Calculated properties

At the HISS level, EuGeLi₂S₄ (100) [I4̄2m] (6.5 Å thick layer) shows a VBM depth below vacuum of 6.59 eV.

At the DFT-HSE06 level, a neutral Ba-site vacancy (site 2 of 2) in Ba₂NiGe (barium nickel germanide) [R3m] (28-site supercell) shows an average DOS within approximately ±0.4 eV of the Fermi level of 0.653 states/eV per atom.

At the vdW-DF2 level, intermetallic In₇Ag [P6̄m2] (remark: doubtful: it includes the strain energy of another functional's geometry) shows a formation energy of 0.16 eV per atom.

At the DFT-PBEsol level, Ca3MgF8 [Immm] shows a G_VRH of 24.83 GPa, a Hill-averaged Young's modulus of 67.03 GPa, an E_mix (ref. MgF₂ and CaF₂, both P42/mnm) of 20.85 meV per atom, a Poisson's ratio (Voigt–Reuss–Hill average) of 0.349, a polycrystalline longitudinal sound velocity of 6.145 km s⁻¹ and a polycrystalline transverse sound velocity of 2.956 km s⁻¹.

At the SG4 level, LaNiRhSbSn (100) [P4/nmm] (8.8 Å thick layer) shows an electron work function of 3.86 eV.

At the DFT (LDA) level, substitutional Ni on the Co site in HfCoSi (hafnium cobalt silicide) [P4/nmm] (substituted fraction x = 1/8) shows an average DOS within approximately ±0.4 eV of the Fermi level of 0.700 states/eV per atom.

At the DFT-r2SCAN level, the (100) surface of Zr4PtZn [C2/m] (16.3 Å film) shows an electron work function of 4.16 eV.

According to DFT-HSE06, Hf6CN [P312] (remark: doubtful: it includes the strain energy of another functional's geometry) has a formation energy of -0.78 eV per atom.

At the TM level, a neutral Hf-on-Mg antisite defect in intermetallic MgHfFe₄ [F4̄3m] (24-site supercell) shows an average DOS within approximately ±0.4 eV of the Fermi level of 0.755 states/eV per atom, a near-EF spin polarization of 1.24 %, a total spin moment ms of the cell of 23.86 Bohr magnetons and a highest spin moment of any atom of 1.701 Bohr magnetons.

According to DFT-r2SCAN, a neutral Zn vacancy in Fr2ZnTe2 [C2/c] (30-atom cell) has a total spin moment ms of the cell of 2 Bohr magnetons and a highest spin moment of any atom of 0.264 Bohr magnetons.

At the vdW-DF-cx level, substitutional W on the Zn site in ZnTe (zinc telluride) [F4̄3m] (substituted fraction x = 1/16) (remark: doubtful: it includes the strain energy of another functional's geometry) shows a substitutional energy of 4.84 eV.

At the SOGGA level, AsPSb₂Zr₄ (112̄0) [P3̄m1] (5.7 Å thick layer) shows an average DOS within approximately ±0.2 eV of the Fermi level of 0.402 states/eV per atom.